c-Si, Si(i)-Ge(Si) pair, net spin 0 μB at charge +2 and 1 μB at charge +1 / DFT-HSE06 (remark: one charge is never the lowest (negative U); from an extrapolated curve; such barriers missed their lab check, and real ones can be far lower) / classical capture barrier from the configuration-coordinate curves (electron capture at charge +2) 0.11 eV / Marcus capture barrier (electron capture at charge +2) 0.02 eV / Marcus capture barrier (hole capture at charge +1) 0.17 eV
4H-SiC, V(Si)-As(Si) pair, on the hexagonal site of Si and the quasi-cubic site of Si, net spin 3 μB at charge 0 and 2 μB at charge -1, in a metastable form at charge -1 / DFT-HSE06 (remark: the same atoms are lower as another defect; the spin is unsure; such barriers missed their lab check, and real ones can be far lower) / classical capture barrier from the configuration-coordinate curves (electron capture at charge 0) 1.49 eV / Marcus capture barrier (electron capture at charge 0) 0.76 eV / classical capture barrier from the configuration-coordinate curves (hole capture at charge -1) 2.21 eV / Marcus capture barrier (hole capture at charge -1) 2.20 eV
monoclinic HfO2 (P21/c), Al on Hf's site next to Al on Hf's site, net spin 1 μB at charge -1 and 0 μB at charge -2, in a metastable form at charge -2 / DFT-r2SCAN (remark: one charge is never the lowest (negative U); such barriers missed their lab check, and real ones can be far lower) / classical capture barrier from the configuration-coordinate curves (electron capture at charge -1) 1.68 eV